Calculated properties

clean (0001) surface of cobalt in comparison with amorphous SiO2 bearing 4.1 OH per square nanometer, initial uptake of (benzene)(1,3-cyclohexadiene)ruthenium with no inhibitor, precursor gas at 10 Pa by transition-state theory on rev-vdW-DF2//r2SCAN+rVV10 (no better than guessing on published processes) (remark: this method missed its lab check on sticking probabilities; first steps on ideal surfaces, not a film's selectivity; one patch of a glass that a learned potential made; the limits are for a further step that takes 1 s or no time; the slab has a lower form; this approach missed its lab check on selectivity; uptake on Co(0001) may be too high; uptake on SiO2 may be too low) -> lower limit of log10 of the uptake rate on Co(0001) over that on SiO2 (150 °C) 2.7, lower limit of log10 of the uptake rate on Co(0001) over that on SiO2 (250 °C) 3.2, lower limit of log10 of the uptake rate on Co(0001) over that on SiO2 (350 °C) 3.6, upper limit of log10 of the uptake rate on Co(0001) over that on SiO2 (150 °C) 6.0, upper limit of log10 of the uptake rate on Co(0001) over that on SiO2 (250 °C) 8.6, upper limit of log10 of the uptake rate on Co(0001) over that on SiO2 (350 °C) 10.3